{"formula": "PtNiAl2", "sg": "#119", "xc": "RPA@r2SCAN", "formation energy [eV per atom]": -0.76}